HSE06 on r2SCAN geometries predicts that an O atom (bonded to 2 Ga at 1.84 Å) in amorphous InGaZnO_x (In/Ga/Zn molar ratio 2/3/1) (quenched sample no. 7, free of defects) (remark: such values missed their lab check; a learned potential made the glass) has a quadrupole coupling C_Q of ¹⁷O of 5.13 MHz. r2SCAN predicts that an O atom (bonded to 2 In and 2 Zn; to 2 In and 1 Zn without the defect; 2.39 Å from the defect) at interstitial H (charge -1; as H on metal; nearest metals Zn at 1.7 Å, In at 1.9 Å, In at 2.8 Å, Zn at 2.8 Å and Zn at 2.9 Å) in amorphous In-Zn oxide (In:Zn = 1:5) (remark: such values missed their lab check; a learned potential made the glass; usually not the lowest form at this charge) has a quadrupole coupling C_Q of ¹⁷O of -4.60 MHz and a field-gradient asymmetry η of 0.82. r2SCAN predicts that an O atom (bonded to 3 In at 2.06 to 2.18 Å) in non-crystalline In2O3 (quenched sample no. 5, free of defects) (remark: such values missed their lab check; a learned potential made the glass) has a quadrupole coupling C_Q of ¹⁷O of 4.06 MHz and a field-gradient asymmetry η of 0.41. LAK on r2SCAN geometries predicts that an O atom (neighbours Zn at 1.86 Å (which has 4 O), In at 2.03 Å (5 O), In at 2.12 Å (5 O); 2.11 Å from the defect) at an O vacancy (charge +2; the missing O was bonded to 3 In; nearest metals In at 2.1 Å, In at 2.1 Å, In at 2.7 Å, Zn at 3.0 Å and In at 3.8 Å) in amorphous In-Zn-O with In:Zn = 5:1 (remark: such values missed their lab check; a learned potential made the glass) has a quadrupole coupling C_Q of ¹⁷O of 2.85 MHz and a field-gradient asymmetry η of 0.35. HSE06 on r2SCAN geometries gives an O atom (bonded to 3 Ga at 1.84 to 1.98 Å) in amorphous Ga-Zn-O with Ga:Zn = 5:1 (quenched sample no. 5, free of defects) (remark: such values missed their lab check; a learned potential made the glass; the sign means little, as η is near 1) a quadrupole coupling C_Q of ¹⁷O of 4.65 MHz. r2SCAN gives an O atom (bonded to 1 Ga and 2 Zn; 2.19 Å from the defect) at interstitial H (charge -1; as a hydroxyl; nearest metals Zn at 2.4 Å, Zn at 2.4 Å, Zn at 2.6 Å, Zn at 2.7 Å and Zn at 3.2 Å) in amorphous Ga-Zn-O with Ga:Zn = 1:1 (remark: such values missed their lab check; a learned potential made the glass; metals trap two of the electrons; includes a lasting rearrangement of the glass) a quadrupole coupling C_Q of ¹⁷O of 4.63 MHz and a field-gradient asymmetry η of 0.33. r2SCAN predicts that an O atom (bonded to 4 In; 3.77 Å from the defect) (the lower in coupling of 2 such) at an O vacancy with one H 4.3 Å away (charge -1; as H on metal; the missing O was bonded to 2 In and 1 Ga; the metals nearest to the vacant site are In at 1.8 Å, In at 2.0 Å, In at 2.2 Å, In at 2.3 Å and In at 3.8 Å) in amorphous In-Ga-O with In:Ga = 2:1 (remark: such values missed their lab check; a learned potential made the glass; it may ionize in a larger cell; metals trap two of the electrons, and in HSE06 such forms are almost never as stable as charge +1) has a quadrupole coupling C_Q of ¹⁷O of -2.17 MHz and a field-gradient asymmetry η of 0.63. LAK on r2SCAN geometries gives an O atom (bonded to 1 In and 2 Ga; 2.78 Å from the defect) at an O vacancy holding two H (charge +2; as one H on metal and a hydroxyl; the missing O was bonded to 2 In and 1 Ga; nearest metals In at 2.0 Å, In at 2.1 Å, Ga at 2.8 Å, Ga at 3.0 Å and Ga at 3.4 Å) in amorphous InGaZnO_x (In/Ga/Zn molar ratio 3/2/1) (remark: such values missed their lab check; a learned potential made the glass) a quadrupole coupling C_Q of ¹⁷O of 4.78 MHz.